AlCdAuS<sub>3</sub> (Cm, no. 8) / r²SCAN / V/N 22 Å^3/atom